{"formula": "La7Bi2SbN2", "sg": "I4/mmm", "case": "Si substituting for Bi, 1 in 4", "xc": "DFT (r2SCAN)", "density of states N(E) averaged over approximately E_F ± 0.4 eV [states/eV per atom]": 0.710}
{"formula": "Hf3Fe2In", "sg": "P4/mmm", "case": "neutral Hf interstitial, 24-atom cell, from the pure elements", "xc": "MS-B86bl", "remark": "doubtful: it includes the strain energy of another functional's geometry", "formation energy E_f [eV]": 7.25}